First-principles data

Crystal  Symmetry  Case  Method  Remark  Result
otherwise Cl-covered Si(001)-2×1  -  reaction Ge2H6(g) → GeH3* + GeH3* (dissociative adsorption) at the two atoms of one dimer (bare Si and bare Si), 2.36 nm² cell  transition-state theory on HSE06-D3(BJ)//r2SCAN+rVV10  r2SCAN+rVV10 missed its lab check on barriers; a lower path may exist  log10 of the rate constant in s⁻¹ from the adsorbed state at 800 °C 8.9; log10 of the rate constant in s⁻¹ from the adsorbed state at 1000 °C 9.5
α-Al2O3  R-3c  interstitial Pd, in the lowest form on its migration path  HSE06  not checked against measurements  algebraically smallest eigenvalue of P_ij, the elastic dipole tensor, in the 0 charge state (positive if the crystal expands) 24.1 eV; P_2 (q = 0), elastic dipole tensor eigenvalue with P_1 ≤ P_2 ≤ P_3 (positive for expansion) 29.8 eV; elastic dipole tensor, max. principal value (q = 0, > 0 for expansion) 34.9 eV
MoF3 on Si-terminated hexagonal MoSi2(10-11)  -  -  detailed balance with unit sticking on rev-vdW-DF2  this method missed its lab check on binding energies; the surface itself rearranges; a bond is so stretched that an adsorbate may be little more than its pieces; some starts fell apart, so it may be short-lived  log10 k_des (s⁻¹) at 200 °C -22.5; log10 k_des (s⁻¹) at 300 °C -15.5; log10 k_des (s⁻¹) at 400 °C -10.6
beta-silicon nitride  -  substitutional sulfur on the nitrogen site, substitutional on Wyckoff letter c (multiplicity 2), silicon coordination number 3, mean neighbour distance 1.73 Å  r2SCAN  -  minimum S–Si interatomic distance in charge state -1 2.03 angstrom; off-centre displacement of the S atom at charge -1 0.20 angstrom
sinoite (disilicon dinitride oxide)  -  antisite nitrogen on the oxygen sublattice, q = +1, S = 1, approx. Cs point group  DD-PBE0 on HSE06 geometries  such values missed their lab check; HSE06, which gave the structure, may spread the hole too far; not corrected for spin contamination  axial ZFS D_SS from the spin-spin interaction alone 42143 MHz; unsigned ZFS E value (electron spin dipolar term only) 177 MHz
the gas-phase dissociative ionization e⁻ + MoCl(NMe2) → MoCl⁺ + NMe2 + 2 e⁻  -  -  CCSD(T)//ωB97X-D3(BJ)  not checked against measurements  thermodynamic threshold energy at 0 K 11.30 eV
gaseous Mo4F20  -  from the crystal with space group C2/m, 1 formula unit per primitive cell  r2SCAN on an unrelaxed geometry taken from a crystal  -  energy of the broken-symmetry S = 0 state relative to the broken-symmetry S = 1 state 0.0 kJ/mol; energy of the S = 2 state relative to the broken-symmetry S = 1 state 4.0 kJ/mol; energy of the S = 0 state relative to the broken-symmetry S = 1 state 135 kJ/mol; energy of the S = 4 state relative to the broken-symmetry S = 1 state 904 kJ/mol; energy of the S = 6 state relative to the broken-symmetry S = 1 state 1979 kJ/mol
aluminum nitride  P63mc  wurtzite, (10-10)[-12-10] shear, all other stress components relaxed  PBEsol  -  true shear stress τ at γ = 1.4% 1.70 GPa; true shear stress τ at γ = 3.5% 4.20 GPa; true shear stress τ at γ = 7% 8.16 GPa; true shear stress τ at γ = 10.5% 11.5 GPa; true shear stress τ at γ = 14% 14.2 GPa; true shear stress τ at γ = 17.5% 16.0 GPa
ferroelectric orthorhombic hafnium oxide  -  hydrogen–vacancy defect pair (H(i)–V(Hf)), charge -3, C1 symmetry, local vibrational mode: the 2nd highest of 2, a bend or wag of H across its bond to O  r2SCAN  -  harmonic vibrational wavenumber 859 cm-1; harmonic LVM frequency with one ¹⁶O located 0.97 Å from the defect H replaced by ¹⁸O 853 cm-1
As-site-doped InAs (F-43m) with 2.8×10²⁰ Si atoms per cm³ (1.56% of that sublattice)  -  neutral dopants in a periodic supercell, lattice constants fixed at the undoped r2SCAN+rVV10 values, without SOC  LAK on r2SCAN geometries  the same calculation in HSE06 missed its lab check  theoretical dopant-induced band-gap change ΔE_g between host-derived band edges -0.017 eV
reaction Ti(CH3CH(CH3)O)3N* + H* → Ti(CH3CH(CH3)O)2N* + CH3CH(CH3)OH* on N/Ti-terminated TiN(100)  -  -  RPBE//rev-vdW-DF2  the saddle is only one stage's, and another may be higher; DFT didn't follow the whole path  E_a relative to separately adsorbed reactants 0.97 eV
gas-phase reaction Ir(hfac)(CO)2 → Ir(hfac)(CO) + CO  -  hfac: hexafluoroacetylacetonate  rev-vdW-DF2//PBE0-D3(BJ)  not checked against measurements  Δ_rH(298 K) 294.2 kJ mol⁻¹
the third transition state in the aqueous cleavage of the B-O bond of B(OH)2-OSi(OH)3 (a cluster model of borosilicate glass) by HF2⁻  -  3 further explicit waters, etchant at 1 mol/L, associative path; at this point: B-O breaks and H transfer  ωB97M-V/SMD//B3LYP-D4  -  Wiberg index of the scissile B–O bond to the leaving group 0.26; IAO partial charge of the central B 0.99 e; IAO charge q(O) of the leaving atom -0.86 e
platinum  Fm-3m  1/6[11-2](111) slip, 3% tensile strain normal to the plane, including the work done against the constant normal stress  r2SCAN  not checked against measurements; the energy rises all the way to the end  γ_usf with in-plane atomic positions held fixed and relaxation along the plane normal 247 mJ/m²; position of the unstable stacking fault as a fraction of the slip vector (normal relaxation only) 1
the gas-phase ion-pair formation e⁻ + CH3CF2 → CF2⁻ + CH3⁺ + e⁻  -  parent molecule: 1,1-difluoroethyl radical  PBE0-D3(BJ)//ωB97X-D3(BJ)  not checked against measurements  thermodynamic threshold energy at 0 K 12.48 eV
tetragonal LaPt2Ge2  -  at the r2SCAN equilibrium geometry  r2SCAN with spin–orbit coupling  -  ballistic conductance per unit area across the (001) plane 0.205 ×10¹⁵ S/m²; ballistic conductance per unit area across the (100) plane 0.603 ×10¹⁵ S/m²; ballistic conductance per unit area across the (110) plane 0.615 ×10¹⁵ S/m²; ballistic conductance per unit area across the (101) plane 0.560 ×10¹⁵ S/m²; ballistic conductance per unit area across the (111) plane 0.590 ×10¹⁵ S/m²